Calculated properties

Formula, Symmetry, System, Method, Remark, Peak relaxation-time-normalized power factor at 300 K [×10¹⁰ W/(m K² s)], Peak relaxation-time-normalized power factor at 600 K [×10¹⁰ W/(m K² s)], Peak relaxation-time-normalized power factor at 900 K [×10¹⁰ W/(m K² s)]
B2 FeTi, -, valence-band holes, HSE06 + spin-orbit coupling, -, 0.19, 1.6, 5.9
tetragonal GeHgTe4Tl2, "I-42m, tetragonal", valence-band holes, r²SCAN + spin-orbit coupling, "The undoped crystal's own electrons and holes change the coefficient by 10 μV/K or more up to 10¹⁹ per cm³ at 300 K, up to 10²⁰ at 600 K and up to 10²⁰ at 900 K, and the second set's often at heavier doping and lower temperature too. Those values, of which some even have their sign reversed, hang on the gap, and on giving electrons and holes the same relaxation time. r2SCAN usually makes a gap too narrow. HSE06 gives these bands a gap of 0.32 eV", 5.3, 13, 22